DFT results

orthorhombic perovskite NaMgF₃(001) deposited on orthorhombic GdAlO₃(100), lattice match 2 / r2SCAN+rVV10 with HSE06 band edges (remark: 4f levels left out) / valence offset (film less substrate) -3.21 eV / conduction offset (film less substrate) -0.436 eV
cubic Ir(100) on a CsCl-type TmTl(100) substrate, lattice match 3 / r2SCAN+rVV10 / work of separation 5.57 J/m² / shortest distance across 2.84 Å / contact potential 2.27 eV
L21 Co₂FeAl(110)/hexagonal Si₃N₄(101̄0) contact / r2SCAN+rVV10 with HSE06 band edges (remark: this method failed a lab check: a barrier's change between two metals on one substrate) / electron barrier 3.79 eV / hole barrier 2.00 eV
R3m InSe(0001) on P-3m1 CaMg2As2(0001) / r2SCAN+rVV10 / work of separation 0.327 J/m² / shortest distance across 2.84 Å / interface dipole 0.199 eV
monoclinic HfO₂(111̄) on an orthorhombic Ag₂GeS₃(100) substrate / r2SCAN+rVV10 / work of separation 0.401 J/m² / shortest distance across 2.31 Å / interface dipole -0.237 eV
GeSn (Sn content 6.25%)/SiGe (Ge content 46.875%) heterojunction on a (001) Si₀.₅₃₁₂₅Ge₀.₄₆₈₇₅ substrate / HSE06 + spin-orbit coupling / electron barrier from the first layer into the second -0.187 eV / hole barrier from the first layer into the second 0.688 eV / computed first layer's gap 0.474 eV / computed second layer's gap 0.975 eV
NiSi₂(110)/monolayer MoTe₂ contact / r2SCAN+rVV10 with HSE06 band edges (remark: this method failed a lab check: a barrier's change between two contacts, against spectra) / electron barrier 0.797 eV / hole barrier 0.578 eV
cubic BaZrO₃(110) on a cubic PbS(110) substrate, lattice match 2 / r2SCAN+rVV10 / work of separation 1.11 J/m² / shortest distance across 2.24 Å / interface dipole 0.222 eV